DFT results

Compound & Symmetry & Case & Method & Result \\
\hline
Cs3GaF6 & I4/m & - & DFT (r2SCAN) & static relative permittivity 8 \\
Zn4SeS3 & P-43m, #215 & carriers: holes, per-atom: 0.1 & DFT (PBEsol) & SC transition temperature (hole-doped, 0.1 h⁺/atom) 0.0 K; superconducting Tc from an anisotropic calculation at a hole concentration of 0.1 per atom 0.0 K; electron-phonon coupling constant λ at a doping of 0.1 holes per atom 0.20; logarithmic average phonon frequency ω_log at 0.1 holes per atom 14.0 meV \\